Q: What does DFT-PBE give for tetragonal LuPd2 in No. 139 (in the LuAg2 lattice)?
A: The mean density of states in a window of roughly ±0.2 eV centred on EF is 0.598 states/eV per atom, the direction-averaged Drude plasma frequency is 4.341 eV, the unscreened plasma energy in the basal plane is 4.136 eV, the c-axis Drude plasma frequency is 4.724 eV, the ρ0λ averaged over transport directions is 13.57 10⁻¹⁶ Ω m² and the basal-plane ρλ is 15.06 10⁻¹⁶ Ω m².

Q: What does DFT-PBE give for orthorhombic SnMoO4 in No. 65 (under biaxial strain of +1.5% in the (001) plane, other dimensions fixed)?
A: The mean density of states in a window of roughly ±0.2 eV centred on EF is 0.312 states/eV per atom, the spin polarisation in the vicinity of the Fermi level is 85.42 %, the largest single-site spin moment (m_max) is 1.680 μB and the mean biaxial stress (tension positive) is 5.292 GPa.

Q: What does DFT (r2SCAN) give for rhombohedral Ti3Hf2C2N3 in No. 160 ((0001) biaxial strain, ε = +2.4%)?
A: The mean density of states in a window of roughly ±0.2 eV centred on EF is 0.280 states/eV per atom, the E_strain is 22.13 meV per atom and the mean biaxial stress (tension positive) is 13.43 GPa.

Task: estimate the DFT-PBE result for TaCu in R-3m.
Answer: mean density of states in a window of roughly ±0.2 eV centred on EF 0.767 states/eV per atom and average vF 5.412 10⁵ m/s